Simulation summary

At the HSE06 level, a boron atom occupying a silicon lattice site complexed with a phosphorus atom occupying a silicon lattice site in β-silicon nitride (No. 176) (charge +1, spin 1/2, about C1 symmetry, nucleus: N with 3 Si at 1.74 Å, 2.83 Å from the atom with the most spin) shows an isotropic ¹⁴N hyperfine coupling a of 5.82 MHz, an axial ¹⁴N hyperfine coupling b (A∥ = a + 2b) of 4.98 MHz, a quadrupole coupling eQVzz/h of ¹⁴N of -1.47 MHz, a field-gradient asymmetry η of 0.05, a net spin on the atom (in its Voronoi cell) of 0.086 electrons and a net s spin on the atom (in its PAW sphere) of 0.003 electrons.